Computed values

We ran hybrid DFT (HSE06) on a Nb-on-Zr substitution neighboring a Si-on-Zr substitution in monoclinic ZrO2 [P2_1/c, #14] (charge -1, spin 1, about C1 symmetry, nucleus: Nb with 7 O at 2.15 to 2.30 Å, part of the defect and with the most spin) (remark: not checked against measurements) and found that its ⁹³Nb quadrupole coupling constant e²Qq/h is -28.5 MHz and its EFG asymmetry (Vxx − Vyy)/Vzz is 0.83.